Computed values

The band of the N-H stretch of hydrogen-bonded NH bonded to two Si (one mode per cell) at the reacting site after the step O-H* + Hf(NMe2)4 → O-Hf(NMe2)3* + HNMe2 on β-Si3N4(0001) covered with OH (6.0 nm⁻²) and NH (6.0 nm⁻²) (1.5 nm² per periodic cell) was studied in r²SCAN+rVV10 (remark: such values missed their lab check in r2SCAN+rVV10; the product may have lower forms), where its harmonic wavenumber equals 3528 cm-1 and its harmonic wavenumber with D in place of H equals 2577 cm-1.

The band of the bend of NH bonded to C and Hf (mixed with the rock of CH3 bonded to N; the higher in wavenumber of 2 such; one mode per cell) at the reacting site after the step O-HfCl3* + MeNH2 → O-HfCl2(NHMe)* + HCl (earlier: HfCl4 binds at O-H and loses Cl as HCl) on OH-terminated α-cristobalite SiO2(101) with 4.9 single Si-OH groups per nm² (1.6 nm² per periodic cell) was studied in r²SCAN+rVV10 (remark: such values missed their lab check in r2SCAN+rVV10; the product may have lower forms), where its harmonic wavenumber equals 1354 cm-1.

The band of the bend of OH bonded to two Zr (the highest in wavenumber of 3 such; 2 modes per cell) at the reacting site before the step O-H* + HfCl4 → O-HfCl3* + HCl on ZrO2(001) (monoclinic, hydroxylated, 7.5 bridging OH/nm²) (1.1 nm² per periodic cell) was studied in r²SCAN+rVV10 (remark: such values missed their lab check in r2SCAN+rVV10), where its harmonic wavenumber (intensity-weighted mean) equals 1034 cm-1 and its harmonic wavenumber with D in place of H equals 750 cm-1.

The band of the rock of CH3 bonded to Si (the highest in wavenumber of 3 such; 3 modes per cell) at the reacting site after the step SiMe3(NMe2) → SiMe3* + NMe2* on clean GaN(10-10) (1.0 nm² per periodic cell) was studied in r²SCAN+rVV10 (remark: the product may have lower forms), where its harmonic wavenumber (intensity-weighted mean) equals 836 cm-1 and its harmonic wavenumber with D in place of H equals 709 cm-1.

Within rev-vdW-DF2, the band of the O-H stretch of hydrogen-bonded OH bonded to Ga and In (the higher in wavenumber of 2 such; one mode per cell) at the reacting site before the step O-SiH2(NEt2)* + H2O → O-SiH2(OH)* + HNEt2 (earlier: SiH2(NEt2)2 binds at O-H and loses NEt2 as HNEt2) on amorphous InGaZnO4 with 6.9 OH/nm² (1.2 nm² per periodic cell) (remark: such values missed their lab check in r2SCAN+rVV10; one small patch, and a learned potential made the glass) is found to have a harmonic wavenumber of 3257 cm-1.

Within r²SCAN+rVV10, the band of the Hf-N stretch of N bonded to two C and Hf (mixed with the torsion of CH3 bonded to N; one mode per cell) at the reacting site after the step SiMe2(NMe2)2 → SiMe2(NMe2)* + NMe2* on bare monoclinic HfO2 (-111) slab (1.3 nm² per periodic cell) (remark: such values missed their lab check in r2SCAN+rVV10; the product may have lower forms; less sure, as it couples to atoms that were held) is found to have a harmonic wavenumber of 313 cm-1 and a harmonic wavenumber with D in place of H of 280 cm-1.

Within rev-vdW-DF2, the band of the rock of CH3 bonded to N (mixed with the antisymmetric deformation of CH3 bonded to N; the highest in wavenumber of 3 such; one mode per cell) at the reacting site before the step O-H* + O-SiMe2(NMe2)* → (O)2SiMe2* + HNMe2 (earlier: SiMe2(NMe2)2 binds at O-H and loses NMe2 as HNMe2) on hydroxylated α-Al2O3(0001), with 15.3 bridging OH per nm² (1.4 nm² cell) (remark: such values missed their lab check in r2SCAN+rVV10) is found to have a harmonic wavenumber of 1253 cm-1.

A gain peak (mostly the Ge-H stretch of GeH bonded to Ge and two Si) in the infrared difference spectrum (after less before, reacting groups only, field normal to the surface, 20 cm-1 line width) of the step PH3(g) → PH2* + H* (at two bonded surface atoms (bare Ge and bare Ge)) on otherwise H-terminated Si(110) (1.3 nm² per periodic cell) was studied in r²SCAN+rVV10 (remark: the product may have lower forms), where its harmonic wavenumber equals 2062 cm-1.